Simulation summary

We ran r²SCAN on CaLaRhPd [Amm2] and found that its volume-normalised absorption cross-section of a small spherical particle in water over 400–700 nm is 16 μm²/μm³ and its volume-normalised absorption cross-section of a small spherical particle in water over 700–1350 nm is 5.1 μm²/μm³. We ran r²SCAN on tetragonal Mg5Hf [P4/mmm] and found that its volume-normalised absorption cross-section of a small spherical particle in water over 400–700 nm is 8.8 μm²/μm³ and its volume-normalised absorption cross-section of a small spherical particle in water over 700–1350 nm is 2.5 μm²/μm³. We ran r²SCAN on La3Ir2Pt2Ge4 [Immm] and found that its volume-normalised absorption cross-section of a small spherical particle in water over 400–700 nm is 14 μm²/μm³ and its volume-normalised absorption cross-section of a small spherical particle in water over 700–1350 nm is 6.3 μm²/μm³. When cubic ZrFeZn4 [F-43m] is calculated with r²SCAN, the volume-normalised absorption cross-section of a small spherical particle in water over 400–700 nm is 14 μm²/μm³ and the volume-normalised absorption cross-section of a small spherical particle in water over 700–1350 nm is 4.0 μm²/μm³. When monoclinic CuTe2Se2 [C2/c] is calculated with r2SCAN+rVV10, the volume-normalised absorption cross-section of a small spherical particle in water over 400–700 nm is 12 μm²/μm³ and the volume-normalised absorption cross-section of a small spherical particle in water over 700–1350 nm is 4.7 μm²/μm³. We ran r²SCAN on cubic ScCu4Ag [F-43m] and found that its volume-normalised absorption cross-section of a small spherical particle in water over 400–700 nm is 19 μm²/μm³ and its volume-normalised absorption cross-section of a small spherical particle in water over 700–1350 nm is 6.1 μm²/μm³. We ran r²SCAN on ZrPd6Zn [P4/mmm] and found that its volume-normalised absorption cross-section of a small spherical particle in water over 400–700 nm is 10 μm²/μm³ and its volume-normalised absorption cross-section of a small spherical particle in water over 700–1350 nm is 3.9 μm²/μm³. When tetragonal Ba2AuAl7 [P-4m2] is calculated with r²SCAN, the volume-normalised absorption cross-section of a small spherical particle in water over 400–700 nm is 12 μm²/μm³ and the volume-normalised absorption cross-section of a small spherical particle in water over 700–1350 nm is 5.4 μm²/μm³. When orthorhombic Ag4SeF2 [Fdd2] is calculated with r²SCAN, the volume-normalised absorption cross-section of a small spherical particle in water over 400–700 nm is 8.2 μm²/μm³ and the volume-normalised absorption cross-section of a small spherical particle in water over 700–1350 nm is 3.6 μm²/μm³. When orthorhombic La3RhPd2 [Cmmm] is calculated with r²SCAN, the volume-normalised absorption cross-section of a small spherical particle in water over 400–700 nm is 17 μm²/μm³ and the volume-normalised absorption cross-section of a small spherical particle in water over 700–1350 nm is 7.1 μm²/μm³. When tetragonal LaNi2GaSi [P4/nmm] is calculated with r²SCAN, the volume-normalised absorption cross-section of a small spherical particle in water over 400–700 nm is 22 μm²/μm³ and the volume-normalised absorption cross-section of a small spherical particle in water over 700–1350 nm is 6.9 μm²/μm³. When monoclinic NbPt2Se3 [P21/m] is calculated with r2SCAN+rVV10, the volume-normalised absorption cross-section of a small spherical particle in water over 400–700 nm is 11 μm²/μm³ and the volume-normalised absorption cross-section of a small spherical particle in water over 700–1350 nm is 5.4 μm²/μm³.